{"compound": "amorphous InGaZnO4 of low density (4.75 g/cm³)", "system": "O atom (bonded to 1 In, 1 Ga and 2 Zn at 1.84 to 2.25 Å), defect-free, quenched sample 6", "method": "LAK on r2SCAN geometries", "remark": "such values missed their lab check; a learned potential made the glass", "nuclear quadrupole coupling constant C_Q of ¹⁷O [MHz]": -2.57}
{"compound": "glassy Al2SiO5", "system": "one He atom, guest in the most stable position of one cell, its centre 2.63 Å from the nearest atom of the empty glass, nearest guest–host pair He–O at 2.65 Å", "method": "rev-vdW-DF2 on r2SCAN+rVV10 geometries", "remark": "not checked against measurements; a learned potential made the glass", "solution energy (relative to the free gas, negative if bound) [eV]": 0.00}